DFT results

| crystal | symmetry | functional | theoretical density [g/cm^3] | formation energy with respect to competing phases [meV per atom] | crystal binding energy relative to isolated atoms [eV/atom] | expt. |
|---|---|---|---|---|---|---|
| spinel CdIn2Se4 | Fd-3m, No. 227 | r2SCAN+rVV10 | 5.92 | -21 | 3.20 | CdIn2Se4 (P-42m): density = 5.54 g/cm³ (direct experimental density, not x-ray) |
| SbO(AsO4) | P212121, No. 19 | r2SCAN | 4.60 | -74 | 4.15 | - |